Simulation summary

At the v2-sregTM level, AsCo2Pd2Sb [P4mm, #99] shows an average DOS within approximately ±0.2 eV of the Fermi level of 0.211 states/eV per atom. At the DFT (r2SCAN) level, AgCu4Ir3 [Pmm2, #25] shows an average DOS within approximately ±0.2 eV of the Fermi level of 0.831 states/eV per atom. At the r2SCAN+rVV10 level, N4Ti3V2 [C2/m, #12] (at 8 GPa) shows an average DOS within approximately ±0.2 eV of the Fermi level of 0.259 states/eV per atom. At the hybrid DFT (HSE06) level, CdSe3SnZn [P3m1, #156] shows an average DOS within approximately ±0.2 eV of the Fermi level of 0.068 states/eV per atom. At the PBEsol+SOC level, Fe6PtPd [Fm-3m] shows an average DOS within approximately ±0.2 eV of the Fermi level of 1.074 states/eV per atom, a maximum atom-resolved spin moment of 2.610 Bohr magnetons and a maximum absolute local orbital moment of 0.072 Bohr magnetons. According to HSE03, Pd2Ag2Sn3 [Amm2] has an average DOS within approximately ±0.2 eV of the Fermi level of 0.390 states/eV per atom. According to DFT (r2SCAN), A15 IrV3 [Pm-3n, #223] (+2.4% biaxial strain in the (110) plane, other dimensions held) (remark: doubtful) has an average DOS within approximately ±0.2 eV of the Fermi level of 0.612 states/eV per atom. At the DFT (r2SCAN) level, Co2Mg3Y4 [P2/m, #10] (+1.5% uniaxial strain along [100]) shows an average DOS within approximately ±0.2 eV of the Fermi level of 0.774 states/eV per atom, a strain-induced change in total energy of 0.506 meV/atom and a uniaxial stress (tension positive) of 0.519 GPa. At the DFT (r2SCAN) level, Sc2Ru3Co [R-3m] (+2% uniaxial strain along [0001], other dimensions held) shows an average DOS within approximately ±0.2 eV of the Fermi level of 0.706 states/eV per atom, a spin polarisation in the vicinity of the Fermi level of -25.74 %, a maximum atom-resolved spin moment of 1.504 Bohr magnetons, an orbital magnetic moment of the most magnetic element of 0.087 Bohr magnetons, a strain-induced change in total energy of 5.417 meV/atom and a uniaxial stress (tension positive) of 5.462 GPa. According to r2SCAN+rVV10, NiGe2 [C2/m] has an average DOS within approximately ±0.2 eV of the Fermi level of 0.314 states/eV per atom. According to r2SCAN+SOC, BaCu2Ni [R-3m, #166] has an average DOS within approximately ±0.2 eV of the Fermi level of 0.551 states/eV per atom. According to DFT (r2SCAN), VCu3 [Fm-3m] has an average DOS within approximately ±0.2 eV of the Fermi level of 0.534 states/eV per atom, an average Fermi velocity of 2.936 10⁵ m/s, a G_H of 58.92 GPa, a Young's modulus (Voigt–Reuss–Hill average) of 159.4 GPa, an elastic stiffness constant C11 of 200.6 GPa and an elastic stiffness constant C12 of 170.3 GPa. According to DFT (r2SCAN), HfLiPd2 [Fm-3m, #225] (on the lattice of MgHfPd2) has an average DOS within approximately ±0.2 eV of the Fermi level of 0.579 states/eV per atom, an average Fermi velocity of 6.165 10⁵ m/s, a G_H of 18.53 GPa, a Young's modulus (Voigt–Reuss–Hill average) of 52.21 GPa, an elastic stiffness constant C11 of 108.5 GPa and an elastic stiffness constant C12 of 88.68 GPa. At the DFT (r2SCAN) level, FeIr3 [P63/mmc, #194] (remark: not the ground state) shows an average DOS within approximately ±0.2 eV of the Fermi level of 0.944 states/eV per atom, a spin polarisation in the vicinity of the Fermi level of 55.60 % and a maximum atom-resolved spin moment of 3.041 Bohr magnetons. According to BEEF-vdW, Pd5Ti3 [P4/mmm, #123] has an average DOS within approximately ±0.2 eV of the Fermi level of 0.803 states/eV per atom, a G_H of 42.10 GPa, a Young's modulus (Voigt–Reuss–Hill average) of 115.5 GPa, an elastic stiffness constant C11 of 177.8 GPa, an elastic stiffness constant C12 of 158.7 GPa and an elastic stiffness constant C13 of 112.5 GPa. At the LDA (VWN) level, CoNi2Ru5 [I4/mmm, #139] (at 16 GPa) shows an average DOS within approximately ±0.2 eV of the Fermi level of 1.169 states/eV per atom, a spin polarisation in the vicinity of the Fermi level of -7.55 % and a maximum atom-resolved spin moment of 0.963 Bohr magnetons. At the PBEsol+SOC level, CoGe2Ni2Ti [P4mm, #99] (on the lattice of TiPdNi2Ge2) shows an average DOS within approximately ±0.2 eV of the Fermi level of 1.204 states/eV per atom, a maximum atom-resolved spin moment of 1.269 Bohr magnetons and a maximum absolute local orbital moment of 0.112 Bohr magnetons. According to hybrid DFT (HSE06), Tl2Bi2Se5 [P-3m1] has an average DOS within approximately ±0.2 eV of the Fermi level of 0.198 states/eV per atom. At the DFT (r2SCAN) level, AuCu4Ru [Pmmm, #47] shows an average DOS within approximately ±0.2 eV of the Fermi level of 0.597 states/eV per atom. According to DFT (LDA), CrPt6In [P4/mmm] has an average DOS within approximately ±0.2 eV of the Fermi level of 1.123 states/eV per atom, a spin polarisation in the vicinity of the Fermi level of 48.91 %, a maximum atom-resolved spin moment of 2.209 Bohr magnetons, a MCA energy (positive for easy-axis anisotropy) of -0.122 meV/atom, a K_u of -1.290 MJ/m³ and an orbital magnetic moment of the most magnetic element of 0.161 Bohr magnetons. According to DFT-PBEsol, AlCaMgSn2 [I-4m2, #119] has an average DOS within approximately ±0.2 eV of the Fermi level of 0.336 states/eV per atom. According to DFT (r2SCAN), Mo3V5 [P4/mmm, #123] has an average DOS within approximately ±0.2 eV of the Fermi level of 1.046 states/eV per atom. At the TASK level, C2FeLa [Cc, #9] (on the lattice of CeFeC2) shows an average DOS within approximately ±0.2 eV of the Fermi level of 0.484 states/eV per atom, a spin polarisation in the vicinity of the Fermi level of -49.02 % and a maximum atom-resolved spin moment of 1.785 Bohr magnetons. At the DFT (LDA) level, AlHf2 [I4/mmm, #139] shows an average DOS within approximately ±0.2 eV of the Fermi level of 0.465 states/eV per atom and an average Fermi velocity of 5.140 10⁵ m/s. At the hybrid DFT (HSE06) level, Co2Ga2Lu [I4/mmm, #139] shows an average DOS within approximately ±0.2 eV of the Fermi level of 0.369 states/eV per atom. At the hybrid DFT (HSE06) level, CuSnU [P63/mmc, #194] (+1% biaxial strain in the (0001) plane) shows an average DOS within approximately ±0.2 eV of the Fermi level of 0.496 states/eV per atom, a spin polarisation in the vicinity of the Fermi level of 9.41 % and a maximum atom-resolved spin moment of 2.392 Bohr magnetons. According to DFT-PBEsol, Y2Ni2In [Immm] has an average DOS within approximately ±0.2 eV of the Fermi level of 0.735 states/eV per atom. At the r2SCAN+D3(BJ) level, Ga2AlBP3Sb [P3m1] shows an average DOS within approximately ±0.2 eV of the Fermi level of 0.131 states/eV per atom. According to r2SCAN+D3(BJ), S6Sn2Ta [R-3, #148] has an average DOS within approximately ±0.2 eV of the Fermi level of 0.222 states/eV per atom. According to DFT-PBEsol, Au2Ga2LaPd [P-3m1, #164] has an average DOS within approximately ±0.2 eV of the Fermi level of 0.406 states/eV per atom. According to hybrid DFT (HSE06), CrMn4Nb5 [P4/mmm, #123] (-4.5% biaxial strain in the (001) plane) has an average DOS within approximately ±0.2 eV of the Fermi level of 0.267 states/eV per atom. At the DFT-PBEsol level, Sn2LaPt [Cmcm] shows an average DOS within approximately ±0.2 eV of the Fermi level of 0.406 states/eV per atom.